DFT results

BaCuFeF7 in C2 by r²SCAN+U => enthalpy of formation -2.9 eV atom⁻¹
PdCu<sub>3</sub>Al<sub>4</sub> in P4/mmm by DFT-r2SCAN => Re ε<sub>r</sub> at 633 nm wavelength -12, imaginary part of the dielectric function at 633 nm 31